Simulation summary

| Formula | Symmetry | System | Method | Remark | Energy gain on moving from the preferred terrace site to the preferred step site (positive if more stable at the step) [eV] | Change in step formation energy per unit length when Br moves from a terrace site to a step site [meV/Å] | log₁₀ of the step/terrace Boltzmann population ratio per site at 25 °C (lowest-energy site of each, dilute limit) | log₁₀ of the step/terrace Boltzmann population ratio per site at 200 °C (lowest-energy site of each, dilute limit) | log₁₀ of the step/terrace Boltzmann population ratio per site at 400 °C (lowest-energy site of each, dilute limit) |
|---|---|---|---|---|---|---|---|---|---|
| Mo | Im-3m | atomic Br_ads on the (110) face, surface: vicinal (5 4 -1) (no reconstruction), step-edge direction: [1-11], terrace width: 11.5 Å, coverage: 1 Br per 8.1 Å of step | r2SCAN+rVV10 on rescaled PBEsol geometries | this method missed its lab check | 0.29 | -35 | 4.8 | 3.0 | 2.1 |